DFT results

| Crystal | Symmetry | Method | Result |
|---|---|---|---|
| V2W2O11 | P-1 | r2SCAN+U | electronic permittivity 5.45; lowest optical vibration 34 cm⁻¹; highest vibration at Γ, with the longitudinal shift 1076 cm⁻¹; largest principal refractive index 2.51; largest principal Born charge of W 11.02 e |
| CuBSe2 | Pna21 | HSE06 | energy of formation -0.24 eV/atom |
| Se2S | P21/c | r2SCAN | electron mass in the lightest direction 0.34 mₑ; electron mass in the heaviest direction 4.05 mₑ; electrons' distance to the next band at their edge 0.23 eV; electrons' least distance to the next band, among the states near their edge 0.00 eV; distance from the electrons' edge to the other spin's 0.00 eV; hole mass in the lightest direction 0.89 mₑ |
| Ga4V2O11 | P2_13 | r2SCAN, of the electrons alone, at long wavelengths | birefringence 0.000; refractive index 1.805 |
| CsHgGaS3 | C2/c | r2SCAN+rVV10 | energy of formation -0.91 eV/atom |
| Na2AlGeO3N | Pmn2_1 | HSE06 | net moment 0.00 μB/atom |
| Rb2GaAlSn4 | Cc | r2SCAN for the defects, against the other code's G0W0 band edges | p-type doping limit above G0W0's valence-band top 0.64 eV |
| MgAl2S4 | R-3m | MPB, on r2SCAN with the gap of HSE06 | shortest wavelength at which a waveguide's dispersion is anomalous 651 nm |
| GeSi | P-3m1 | r2SCAN | net moment 0.00 μB/atom |
| TaAs4 | C2/c | r2SCAN+rVV10 | net moment 0.00 μB/atom |
| BaSi2 | P63/mmc | r2SCAN | net moment 0.00 μB/atom |
| CoNi3Si8 | Cmmm | r2SCAN | net moment 0.00 μB/atom |